Cl₆PdTc in P3̄1c by r²SCAN+rVV10 → formation energy per atom -0.9 eV atom⁻¹
AgBI₄ in Cc by r²SCAN+rVV10 → formation energy per atom -0.1 eV atom⁻¹
CsTiNbO5 in Pnma by r²SCAN+rVV10 → formation energy per atom -3.0 eV atom⁻¹
KO₃V in Pnma by r2SCAN → formation energy per atom -2.5 eV atom⁻¹; vs experiment: KO3V (orthorhombic, Pbcm): formation enthalpy = -1170 kJ/mol